{"formula": "orthorhombic CeRuB2", "sg": "Pnma", "case": "(001) face, terminated by 2 B, with 2 B beneath and, on the other side, Ce-terminated, with Ru beneath", "xc": "r²SCAN", "averaged surface energy E_surf [J m⁻²]": 2.39, "mean direction-averaged surface stress (tensile positive) [N/m]": 0.4}
{"formula": "orthorhombic Ba2TiS4", "sg": "Pnma", "case": "Al replacing Ti (Al_Ti), in the growth that favours it most", "xc": "r²SCAN+rVV10 with HSE06 band edges", "remark": "further charges may be stable", "energy of defect formation with the Fermi level at the gap centre [eV]": 0.02}
{"formula": "γ-TeO2", "case": "Fe replacing Te (Fe_Te)", "xc": "r²SCAN with HSE06 band edges", "transition level ε(+2/+1) measured from the VBM [eV]": 0.18, "transition level ε(+2/+1) measured down from the CBM [eV]": 4.06, "transition level ε(+1/0) measured from the VBM [eV]": 0.89, "transition level ε(+1/0) measured down from the CBM [eV]": 3.35, "transition level ε(0/-1) measured from the VBM [eV]": 1.16, "transition level ε(0/-1) measured down from the CBM [eV]": 3.09}
{"formula": "monoclinic Zn3TeSe2", "sg": "Cc", "case": "N replacing Te (N_Te)", "xc": "HSE06", "transition level ε(0/-1) measured from the VBM [eV]": 0.06, "transition level ε(0/-1) measured down from the CBM [eV]": 2.21}